With HISS, we obtain for a Si dangling bond (backed by one Ge, one O and one Si) with added OH near the interface of SiO2 on Si0.5Ge0.5(001) strained to Si (0.7 Å deep in Si0.5Ge0.5, measured from interface 2) (remark: one site in one model; shallow levels aren't counted; a lower structure may be missing) a q (E_VBM ≤ EF ≤ E_CBM, Si0.5Ge0.5) of 0.00 e.

Calculations on the reaction Sn-O + CH3OH → Sn-OCH3 + H-O of one molecule with one Sn-O bond in amorphous SnO2 (at one 1.92 Å bond picked for a low transition state, with the attacked Sn bonded to 6 O, and the leaving O to 2 Sn at an angle of 140° to the bond) with PBE0-D3(BJ) on r2SCAN+rVV10 geometries (remark: barely checked against measurements; a learned potential made the glass; other bonds change too; probably about 0.2 eV too low, to judge by coupled cluster on molecules; the search is unsure in glasses with a metal; includes the molecule's move from another atom, where it may react more easily; the attacked bond doesn't fully break) yield an activation energy relative to the molecule's lowest-energy state next to the bond of 0.77 eV.

With rev-vdW-DF2, we obtain for the band of the rock of CH3 bonded to N (mixed with the antisymmetric deformation of CH3 bonded to N; the highest in wavenumber of 3 such; 3 modes per cell) at the reacting site after the step O-H* + HfCp(NMe2)3 → O-Hf(NMe2)3* + CpH on α-cristobalite SiO2(101) with 4.9 single silanols per nm² (1.6 nm² cell) (remark: such values missed their lab check in r2SCAN+rVV10; the product may have lower forms) an intensity-weighted harmonic frequency ΣI_iω_i/ΣI_i of 1232 cm-1.

With r2SCAN ΔSCF on r2SCAN+rVV10 geometries, we obtain for a C atom (bonded to 2 O and C) of intact adsorbed CF3COOH on fluorinated (-111) facet of m-HfO2 (θ_F = 18.3 nm⁻²) (coverage 0.76 × 10¹⁴ cm⁻²) (remark: not checked against measurements; the surface is metastable, as it has a lower form; a bond of the surface opens) an initial-state contribution to the C 1s core-level shift relative to C bonded to 2 O and C in gas-phase CF3COOH of 1.84 eV.

Calculations on Sb on the Si site at the tetragonal MoSi2(110)/Ti(0001) coincidence interface (energetically preferred site, coverage of one solute per 0.71 nm², surface cells matched 4:9, misorientation 0.1°, Ti in-plane strains 2.8% and 2.5%) with r²SCAN (remark: an idealized interface, with no sites tried inside the Ti; a lower structure may exist; a lower, rearranged form isn't counted) yield a shortest Sb-Mo distance from the solute of 2.66 Å, a shortest Sb-Si distance from the solute of 2.73 Å, a shortest Sb-Ti distance from the solute of 2.74 Å and a V_Voronoi of the Sb solute of 15.8 Å³.

Calculations on a Ga vacancy near the interface of HfO2 on GaN(0001) (1.6 Å into the GaN from interface 2, the N face, (000-1), of GaN against HfO2, at a site bonded to 4 N) with r²SCAN (remark: one site in one model; includes a wider rearrangement of the stack; not converged with the cell's size; the same calculation in HSE06 missed its lab check) yield an effective U for charge state +2 of 0.59 eV, an effective U for charge state +1 of 0.39 eV, an effective U for charge state 0 of 0.50 eV, an effective U for charge state -1 of 0.58 eV and an effective U for charge state -2 of -1.33 eV.

With LAK on r2SCAN geometries, we obtain for an In atom (neighbours O at 2.06, 2.12, 2.15 and 2.16 Å; nearest metal Zn at 2.82 Å; 2.1 Å from the defect) at an O vacancy with one H 3.0 Å away (charge 0; as H on metal; the missing O was bonded to 1 In, 1 Ga and 1 Zn; the metals nearest to the vacant site are Zn at 1.7 Å, In at 2.1 Å, Ga at 2.5 Å, Zn at 3.2 Å and Zn at 3.5 Å) in amorphous InGaZnO4 (cooled at 270 K/ps) (remark: a learned potential made the glass; this form is never the stable one in HSE06) an atomic s spin population ρs in the PAW sphere of 0.036 electrons, an on-site p spin magnetisation within the PAW radius of 0.047 electrons and a nd↑ − nd↓ in the atom's PAW sphere of 0.021 electrons.

Calculations on the aqueous conversion of [Ce(C4H4O5)(H2O)6]⁺ (tricapped trigonal prismatic, doublet, ligand bound by 1 alcohol OH and 2 carboxyl O, protonated at coordinated alcohol O) to [Ce(C4H4O5)(H2O)7]⁺ (dodecahedral, doublet, ligand bound by 1 carboxyl O, protonated at alcohol O) (balanced by liquid water; ligand, in any protonation state: L-malate) with ωB97M-V/SMD//B3LYP-D4 with no outer waters (remark: not checked against measurements) yield a standard free energy change ΔG° at 25 °C of 12.6 kJ/mol.

With r²SCAN, we obtain for a freestanding (100) thin film (t = 0.63 nm) of Cu3Al in Pmmn (3 atomic layers, a and b labelled so that a is the shorter) (remark: not checked against measurements) an energy per atom relative to the bulk crystal at 0 K of 0.355 eV atom⁻¹ and a (E − E_bulk)/A at 0 K (A the nominal surface area) of 1.48 J/m^2.

Calculations on Na_i in amorphous W50Si20N30 (largest interstitial voids as initial sites, relaxed, arithmetic mean over sites) with r²SCAN (remark: a learned potential made the glass) yield a Na Bader charge at the local minimum of 0.80 e, a volume assigned to sodium at rest by Bader partitioning of the charge density of 7.0 Å³, a magnetic moment of Na at rest of 0 μ_B and a first-neighbour distance of the Na atom at its local energy minimum of 2.29 Å.

With r2SCAN+rVV10, we obtain for a lone Mg ad-atom directly on GaAs(110), with no layer in between a d_min(adatom–Ga) at the lowest-energy adsorption site of 2.59 Å, a zad − z_top(clean) at the lowest-energy site of 0.80 Å, a Bader charge in the most favourable adsorption site of 1.38 e and an abs(μ_spin) on the adatom (Hirshfeld, lowest site) of 0.00 μ_B.

With ωB97X-D3(BJ), we obtain for the gas-phase protolysis SiH(N(CH3)2)3 + CH3SH → SiH(N(CH3)2)2(SCH3) + HN(CH3)2 a Si–N bond distance (reacting bond, first reactant) of 1.72 Å, a Mayer bond order in reactant 1 of the Si–N bond involved in the reaction of 1.14, a Hirshfeld charge of Si in the first reactant of 0.41 e, a bond distance d(H–S) (reactant 2, reacting bond) of 1.34 Å and a Mayer bond order of the second reactant's reacting hydrogen–sulfur bond of 0.98.

With PBEsol on r2SCAN geometries, we obtain for an iridium-for-nitrogen substitution (IrN) in niobium subnitride in P-31m (energetically preferred site among the inequivalent ones) (remark: not checked against measurements) a defect formation energy of dissolved Ir, chemical potentials set by bulk Ir and N2 of 7.05 eV.

With HSE06 on r2SCAN geometries, we obtain for an In atom (bonded to 6 O; 2.90 Å from the defect) at an O vacancy with one H 4.3 Å away (charge -1; as H on metal; the missing O was bonded to 2 In and 1 Ga; the metals nearest to the vacant site are In at 1.8 Å, In at 2.0 Å, In at 2.2 Å, In at 2.3 Å and In at 3.8 Å) in a-InGaO (In:Ga = 2:1) (remark: such values missed their lab check, which had only other elements; a learned potential made the glass; it may ionize in a larger cell; metals trap two of the electrons, and in HSE06 such forms are almost never as stable as charge +1) a ¹¹⁵In NQCC (C_Q) of -296 MHz.

Calculations on the reaction MoH2Cp2(g) + 4 SiHCl3(g) → MoSi2(s) + 2 SiCl4(g) + 5 C2H2(g) + H2(g) + 4 HCl(g) with rev-vdW-DF2 (remark: this method missed its lab check, putting depositions too far uphill) yield an electronic reaction energy ΔEr of 12.28 eV, a reaction free energy at 200 °C with each gas at 1 bar of 6.81 eV, a reaction free energy at 300 °C with each gas at 1 bar of 5.78 eV and a reaction free energy at 400 °C with each gas at 1 bar of 4.75 eV.

Calculations on the gallium-carbon pair (GaAl–CN) in wurtzite aluminium nitride (charge 0, spin 1/2, about C1 symmetry, nucleus: Al with 3 N at 1.88 to 1.91 Å and 1 C at 1.94 Å, 1.94 Å from the atom with the most spin) with PBEsol on HSE06 geometries (remark: the isotropic part lacks core polarization) yield an isotropic ²⁷Al HFCC of -17.0 MHz and an axial part b of the aluminum-27 hyperfine interaction (A∥ = A_iso + 2b) of 2.35 MHz.